DFT results

When a F atom occupying an O lattice site (next to 2 Pb) in Ba<sub>2</sub>ZrPbO<sub>6</sub> (space group No. 123) (1 out of 24) is calculated with PBE, the lattice parameter a is 6.065 Å, the lattice parameter c is 4.332 Å, the avg. dopant–NN distance (2 neighbors) is 2.225 Å and the volumetric strain based on volume per atom is 1.681 %. We ran PET-OMAD-S (machine-learned potential) on Ru<sub>3</sub>Ir (space group No. 221) and found that its θ<sub>D</sub>^el is 542.5 K.